Calculated properties

## monoclinic intermetallic Y2IrNi (100) (space group P2_1/m), 15.6 Å film
optPBE-vdW results
theoretical energy gap: 0.00 eV

## orthorhombic InGa4N4Sb (space group Imm2)
PET-OMat-S (machine-learned potential) results
Debye temperature from elastic constants: 426.6 K

## CaAl2Te4 (space group I422), As substituting for Te, 1 in 16
r²SCAN-L results
theoretical largest E_g near the Fermi energy: 1.536 eV
theoretical highest occupied to lowest unoccupied eigenvalue gap: 0.000 eV

## monoclinic Sb5As3Se12 (space group Pm)
PET-OMat-S+D3(BJ) (machine-learned potential) results
cell volume per atom: 25.6 Å^3/atom

## Ag2Cu3 (space group P4/mmm)
PET-OMAD-S (machine-learned potential) results
bulk modulus B_0: 134 GPa

## tetragonal intermetallic NiPtAl4 (space group P4/mmm)
r²SCAN results
cell volume per atom: 16.0 Å^3/atom

## monoclinic zinc titanium niobium oxide ZnTiNb2O8 (space group P2), neutral antisite titanium on the niobium sublattice (4-fold site), 24-atom cell
HSE06 results
cell spin magnetic moment: 1 μ_B

## monoclinic silver indium gallium selenide Ag3In2GaSe6 (space group C2/m)
HSE06 results
remark: doubtful: it includes the strain energy of another functional's geometry
formation enthalpy: -0.39 eV/atom

## Zr6C2N, (101) film, about 10 Å thick ({301} on the underlying tetragonal axes), with Ge for the outermost C
GGA-PBEsol results
mean nearest-neighbour distance: 2.302 Å
distance between the outermost atomic planes: 9.999 Å
nearest-neighbour separation between a substitutional atom and the host film: 2.686 Å

## monoclinic intermetallic Cr2Rh5 (001) (space group C2/c), 6.7 Å film
r²SCAN results
remark: doubtful
electron work function: 4.35 eV

## monoclinic Na2ZnPH (010) (space group P2_1/m), 9.9 Å film
LDA results
VBM depth below vacuum: 4.17 eV

## rhombohedral manganese tin sulfide Mn3Sn2S2 (space group R-3m)
rev-vdW-DF2+U results
remark: doubtful: the moment doesn't fit the electron count, so bands are partly filled on this k-mesh
maximum local spin moment: 3.434 μ_B

## Ti2AlC MAX phase
r²SCAN+rVV10 results
electronic density of states near the Fermi level (within about 0.4 eV): 0.365 states/eV per atom

## K2CdSnS4 (space group I-42m), (001) surface, 10.1 Å film
optB88-vdW results
electron affinity: 5.68 eV

## triclinic CuC3NH4I (space group P-1), 2D sheet, 2 layers
r²SCAN+D3(BJ) results
energy of cleavage: 0.24 J m⁻²

## 1T-SiTe2 (space group P-3m1), iridium dopant on a silicon site, 1 in 9
r²SCAN+rVV10 results
lattice parameter a: 3.796 Å
lattice parameter c: 6.714 Å
average nearest-neighbor distance at the 6-coordinate dopant site: 2.653 Å
per-atom volume change ΔV/V_0: -0.488 %

## cubic ZrV2O7 (space group Pa-3), indium dopant on a zirconium site, 1 in 4
r²SCAN results
ΔE_sub: 8.28 eV

## cubic strontium cobalt tantalum oxide Sr2CoTaO6 (space group Fm-3m)
mBJ results
theoretical largest E_g near the Fermi energy: 3.356 eV
theoretical highest occupied to lowest unoccupied eigenvalue gap: 3.356 eV

## hexagonal titanium gallium nitride Ti2GaN (space group P6_3/mmc), silicon dopant on a gallium site, 1 in 8
N12 results
electronic density of states near the Fermi level (within about 0.4 eV): 0.453 states/eV per atom

## Cu2CdSnS2Se2 (space group Fmm2), Te substituting for Se, 1 in 8
r²SCAN results
lattice parameter a: 8.111 Å
unit-cell edge length b: 8.115 Å
lattice parameter c: 11.25 Å
average nearest-neighbor distance at the 4-coordinate dopant site: 2.659 Å
per-atom volume change ΔV/V_0: 1.418 %

## orthorhombic intermetallic TiNb6Ga (space group Amm2), molybdenum dopant on a titanium site, 1 in 4
HISS results
electronic density of states near the Fermi level (within about 0.4 eV): 0.777 states/eV per atom

## tetragonal In4NAs3 (space group P-4m2), silicon dopant on a nitrogen site, 1 in 4
r²SCAN results
ΔE_sub: 0.07 eV

## SrRhGa6 (space group P4/mmm), neutral Sr vacancy, 32-atom cell
HSE06 results
electronic density of states near the Fermi level (within about 0.4 eV): 0.314 states/eV per atom

## Cs2Cd2AsBi (space group P4mm), neutral Cs interstitial, 24-atom cell
r²SCAN results
largest atomic shift in the host crystal: 0.613 Å

## monoclinic intermetallic La8PtAu2 (space group C2/m)
BLYP results
electronic density of states near the Fermi level (within about 0.4 eV): 1.115 states/eV per atom

## tetragonal intermetallic Ta3NbMo2 (110) (space group P4/mmm), 6.8 Å film
SG4 results
remark: doubtful
electronic density of states near the Fermi level (within about 0.2 eV): 1.058 states/eV per atom

## monoclinic intermetallic Co5PtAl8 (space group P2/m)
r²SCAN results
electronic density of states near the Fermi level (within about 0.4 eV): 0.558 states/eV per atom
energy relative to the composition-weighted average of Pt3Al4 and Co3Al4 in their R-3m forms: 11.00 meV/atom

## trigonal intermetallic Ti2AgCu3 (space group P3m1)
MACE-MPA-0 (machine-learned potential) results
remark: without LO-TO splitting
ω_max(Γ): 211 1/cm

## LaScNi4 (space group F-43m), neutral Ni vacancy, 24-atom cell
r²SCAN results
electronic density of states near the Fermi level (within about 0.4 eV): 0.707 states/eV per atom

## tetragonal intermetallic HfCo2Ga5 (space group I4/mmm)
MACE-MPA-0 (machine-learned potential) results
remark: without LO-TO splitting
ω_max(Γ): 251 1/cm

## triclinic AgSO4 (space group P-1), neutral oxygen vacancy (site 4 of 4), 36-atom cell
HSE06 results
electronic density of states near the Fermi level (within about 0.4 eV): 0.212 states/eV per atom

## tetragonal zirconium telluride Zr3Te2 (space group I4/mmm)
HSE06+D3(BJ) results
electronic density of states near the Fermi level (within about 0.4 eV): 0.413 states/eV per atom